Simulation summary

Q: What does PBEsol ΔSCF on r2SCAN+rVV10 geometries give for an N atom (in C4H13N2Si; bonded to 2 H and Si; accepting an H bond from N) of the adsorbed product of the step N-SiH2(NHtBu)* + NH2 → N-SiH(NH2)(NHtBu)* + H (earlier: SiH2(NHtBu)2 binds at N-H and loses NHtBu as tBuNH2) on NH<sub>2</sub>- and NH-covered beta-phase Si<sub>3</sub>N<sub>4</sub>(0001) (6.0 and 6.0 per nm², respectively) (at a coverage of 0.67/nm²) (remark: its lab check passed, but had no case like this; the product may have lower forms)?
A: The N 1s core ionization energy (relative to the vacuum level of the surface with no adsorbate, calibrated using one experimental peak) is 402.77 eV and the E<sub>B</sub>(N 1s) − E<sub>B</sub>(substrate N 1s) is 2.22 eV.

Task: estimate the PBEsol ΔSCF on r2SCAN+rVV10 geometries result for an N atom (in C6H18N3Sn; bonded to 2 C and Sn, and to Hf of the surface; one of 2 alike) of the adsorbed product of the step Sn(NMe2)4 → Sn(NMe2)3* + NMe2* on bare monoclinic-phase HfO<sub>2</sub> (-111) substrate (at a coverage of 0.76/nm²) (remark: its lab check passed, but had no case like this; the product may have lower forms).
Answer: N 1s core ionization energy (relative to the vacuum level of the surface with no adsorbate, calibrated using one experimental peak) 404.16 eV

Q: What does PBEsol ΔSCF on r2SCAN+rVV10 geometries give for an N atom (in a molecule with no bond to the surface; bonded to H, C and Si; donating an H bond to O) of intact adsorbed SiH2(NHtBu)2 on hydroxyl-terminated α-Al<sub>2</sub>O<sub>3</sub>(0001) at a bridging OH coverage of 15.3 nm⁻² (at a coverage of 0.73/nm²) (remark: its lab check passed, but had no case like this)?
A: The N 1s core ionization energy (relative to the vacuum level of the surface with no adsorbate, calibrated using one experimental peak) is 402.52 eV.